Interstitial F in HfO2 (Pca21) (with the pure elements as reservoirs) was studied in HSE06 (remark: a lower state may be missing; not checked against measurements), where its formation energy (E_F = E_g/2) equals -1.32 eV, its most stable charge state with the Fermi level at midgap equals -1 e, its formation energy at the VBM for charge state +1 equals -1.74 eV and its formation energy at the VBM for charge state -1 equals 1.72 eV.

Within optB88-vdW//rev-vdW-DF2, cleavage of a bond to H in BH₂N(C(CH₃)(NCH₃))(CH₃)* forming BHN(C(CH₃)(NCH₃))(CH₃)* and H* on ruthenium (10-15) (remark: not checked against measurements; a bond is so stretched that an adsorbate may be little more than its pieces) is found to have a ΔE_rxn (species adsorbed separately) of -0.29 eV.